{"formula": "SrCaS2", "sg": "P4/nmm", "case": "at 300 K", "xc": "r2SCAN+rVV10", "frequency ω at which the normalized cumulative κ_L reaches 50% [1/cm]": 73, "frequency ω at which the normalized cumulative κ_L reaches 90% [1/cm]": 146}
{"formula": "Heusler Co2MnSi", "sg": "Fm-3m", "case": "at 600 K", "xc": "r2SCAN meta-GGA", "frequency ω at which the normalized cumulative κ_L reaches 50% [1/cm]": 156, "frequency ω at which the normalized cumulative κ_L reaches 90% [1/cm]": 280}
{"formula": "CaAl2O4", "sg": "P21/c", "case": "at 600 K", "xc": "r2SCAN meta-GGA", "frequency ω at which the normalized cumulative κ_L reaches 50% [1/cm]": 68, "frequency ω at which the normalized cumulative κ_L reaches 90% [1/cm]": 448}
{"formula": "trigonal BaBiSbO₆", "sg": "P3̄1c", "case": "at 300 K", "xc": "r2SCAN meta-GGA", "frequency ω at which the normalized cumulative κ_L reaches 50% [1/cm]": 54, "frequency ω at which the normalized cumulative κ_L reaches 90% [1/cm]": 211}
{"formula": "monoclinic YBiO₄", "sg": "P2/c", "case": "at 600 K", "xc": "r2SCAN meta-GGA", "frequency ω at which the normalized cumulative κ_L reaches 50% [1/cm]": 65, "frequency ω at which the normalized cumulative κ_L reaches 90% [1/cm]": 363}
{"formula": "tetragonal La₂Hf₂O₅Se₂", "sg": "I4/mmm", "case": "at 600 K", "xc": "r2SCAN meta-GGA", "frequency ω at which the normalized cumulative κ_L reaches 50% [1/cm]": 61, "frequency ω at which the normalized cumulative κ_L reaches 90% [1/cm]": 273}
{"formula": "rhombohedral Sr₂RhRuO₆", "sg": "R3̄", "case": "at 300 K", "xc": "r2SCAN meta-GGA", "frequency ω at which the normalized cumulative κ_L reaches 50% [1/cm]": 114, "frequency ω at which the normalized cumulative κ_L reaches 90% [1/cm]": 559}
{"formula": "tetragonal CaMoO₄", "sg": "I4₁/amd", "case": "at 300 K", "xc": "r2SCAN meta-GGA", "frequency ω at which the normalized cumulative κ_L reaches 50% [1/cm]": 60, "frequency ω at which the normalized cumulative κ_L reaches 90% [1/cm]": 223}
{"formula": "rock-salt BaS", "sg": "Fm3̄m", "case": "at 600 K", "xc": "r2SCAN+rVV10", "frequency ω at which the normalized cumulative κ_L reaches 50% [1/cm]": 36, "frequency ω at which the normalized cumulative κ_L reaches 90% [1/cm]": 93}
{"formula": "monoclinic Ni₁₉Ge₁₂", "sg": "C2", "case": "at 300 K", "xc": "r2SCAN meta-GGA", "frequency ω at which the normalized cumulative κ_L reaches 50% [1/cm]": 49, "frequency ω at which the normalized cumulative κ_L reaches 90% [1/cm]": 163}
{"formula": "monoclinic K₂CaThSe₄", "sg": "P2/m", "case": "at 600 K", "xc": "r2SCAN+rVV10", "frequency ω at which the normalized cumulative κ_L reaches 50% [1/cm]": 51, "frequency ω at which the normalized cumulative κ_L reaches 90% [1/cm]": 111}
{"formula": "Zn(AsF6)2", "sg": "P-1", "case": "at 300 K", "xc": "r2SCAN+rVV10", "frequency ω at which the normalized cumulative κ_L reaches 50% [1/cm]": 45, "frequency ω at which the normalized cumulative κ_L reaches 90% [1/cm]": 168}
{"formula": "orthorhombic BeSiAsP", "sg": "I2₁2₁2₁", "case": "at 600 K", "xc": "r2SCAN meta-GGA", "frequency ω at which the normalized cumulative κ_L reaches 50% [1/cm]": 80, "frequency ω at which the normalized cumulative κ_L reaches 90% [1/cm]": 178}
{"formula": "Ag2Ga2SeS3", "sg": "C2", "case": "at 300 K", "xc": "r2SCAN meta-GGA", "frequency ω at which the normalized cumulative κ_L reaches 50% [1/cm]": 34, "frequency ω at which the normalized cumulative κ_L reaches 90% [1/cm]": 112}
{"formula": "monoclinic SbB₃O₆", "sg": "C2", "case": "at 300 K", "xc": "r2SCAN meta-GGA", "frequency ω at which the normalized cumulative κ_L reaches 50% [1/cm]": 65, "frequency ω at which the normalized cumulative κ_L reaches 90% [1/cm]": 500}
{"formula": "Ba3CoTa2O9", "sg": "P-3m1", "case": "at 300 K", "xc": "r2SCAN+U", "frequency ω at which the normalized cumulative κ_L reaches 50% [1/cm]": 70, "frequency ω at which the normalized cumulative κ_L reaches 90% [1/cm]": 305}
{"formula": "tetragonal CaSiP₂", "sg": "P4₁2₁2", "case": "at 300 K", "xc": "r2SCAN meta-GGA", "frequency ω at which the normalized cumulative κ_L reaches 50% [1/cm]": 57, "frequency ω at which the normalized cumulative κ_L reaches 90% [1/cm]": 165}
{"formula": "gamma-MnO2", "sg": "C2/m", "case": "at 600 K", "xc": "r2SCAN+U", "frequency ω at which the normalized cumulative κ_L reaches 50% [1/cm]": 129, "frequency ω at which the normalized cumulative κ_L reaches 90% [1/cm]": 307}
{"formula": "tetragonal ZnMnGa₄Se₈", "sg": "P4̄", "case": "at 300 K", "xc": "r2SCAN+rVV10", "frequency ω at which the normalized cumulative κ_L reaches 50% [1/cm]": 38, "frequency ω at which the normalized cumulative κ_L reaches 90% [1/cm]": 71}
{"formula": "hexagonal Rb₃Ru₂Cl₉", "sg": "P6₃/mmc", "case": "at 300 K", "xc": "r2SCAN+rVV10", "frequency ω at which the normalized cumulative κ_L reaches 50% [1/cm]": 28, "frequency ω at which the normalized cumulative κ_L reaches 90% [1/cm]": 65}
{"formula": "triclinic Sr₃LaMn₂W₂O₁₂", "sg": "P1", "case": "at 300 K", "xc": "r2SCAN+U", "frequency ω at which the normalized cumulative κ_L reaches 50% [1/cm]": 50, "frequency ω at which the normalized cumulative κ_L reaches 90% [1/cm]": 140}
{"formula": "orthorhombic NdTiO₃", "sg": "Pnma", "case": "at 600 K", "xc": "r2SCAN+U", "frequency ω at which the normalized cumulative κ_L reaches 50% [1/cm]": 66, "frequency ω at which the normalized cumulative κ_L reaches 90% [1/cm]": 298}
{"formula": "1T-PtTe₂", "case": "at 300 K", "xc": "r2SCAN+rVV10", "frequency ω at which the normalized cumulative κ_L reaches 50% [1/cm]": 61, "frequency ω at which the normalized cumulative κ_L reaches 90% [1/cm]": 101}
{"formula": "orthorhombic CaAl₂S₄", "sg": "Cccm", "case": "at 600 K", "xc": "r2SCAN meta-GGA", "frequency ω at which the normalized cumulative κ_L reaches 50% [1/cm]": 84, "frequency ω at which the normalized cumulative κ_L reaches 90% [1/cm]": 340}
{"formula": "tetragonal CaRuO₄", "sg": "I4₁/amd", "case": "at 300 K", "xc": "r2SCAN meta-GGA", "frequency ω at which the normalized cumulative κ_L reaches 50% [1/cm]": 58, "frequency ω at which the normalized cumulative κ_L reaches 90% [1/cm]": 178}
{"formula": "NZP-type KHf₂(PO₄)₃", "case": "at 300 K", "xc": "r2SCAN meta-GGA", "frequency ω at which the normalized cumulative κ_L reaches 50% [1/cm]": 62, "frequency ω at which the normalized cumulative κ_L reaches 90% [1/cm]": 205}
{"formula": "wolframite-type ScTaO4", "sg": "P2/c", "case": "at 600 K", "xc": "r2SCAN meta-GGA", "frequency ω at which the normalized cumulative κ_L reaches 50% [1/cm]": 74, "frequency ω at which the normalized cumulative κ_L reaches 90% [1/cm]": 305}
{"formula": "TiAs2O7", "sg": "C2/c", "case": "at 300 K", "xc": "r2SCAN meta-GGA", "frequency ω at which the normalized cumulative κ_L reaches 50% [1/cm]": 65, "frequency ω at which the normalized cumulative κ_L reaches 90% [1/cm]": 205}
{"formula": "ε-Ti₂N", "case": "at 300 K", "xc": "r2SCAN meta-GGA", "frequency ω at which the normalized cumulative κ_L reaches 50% [1/cm]": 158, "frequency ω at which the normalized cumulative κ_L reaches 90% [1/cm]": 234}
{"formula": "rhombohedral InAlO₂", "sg": "R3̄m", "case": "at 600 K", "xc": "r2SCAN meta-GGA", "remark": "These force constants put the top of the spectrum at 704 cm⁻¹, where frozen waves give 798, so the fit is doubtful", "frequency ω at which the normalized cumulative κ_L reaches 50% [1/cm]": 112, "frequency ω at which the normalized cumulative κ_L reaches 90% [1/cm]": 372}
{"formula": "orthorhombic Zr₃NiO", "sg": "Cmcm", "case": "at 600 K", "xc": "r2SCAN meta-GGA", "frequency ω at which the normalized cumulative κ_L reaches 50% [1/cm]": 68, "frequency ω at which the normalized cumulative κ_L reaches 90% [1/cm]": 147}
{"formula": "orthorhombic Ho(SeO₃)Cl", "sg": "Pnma", "case": "at 600 K", "xc": "r2SCAN meta-GGA", "frequency ω at which the normalized cumulative κ_L reaches 50% [1/cm]": 44, "frequency ω at which the normalized cumulative κ_L reaches 90% [1/cm]": 174}